When Pd5In3 on GaSb(001) is calculated with r2SCAN, the interface energy is 0.47 J m-2.
When NbC on AlN(10-10) is calculated with r2SCAN, the interface energy is 2.40 J m-2.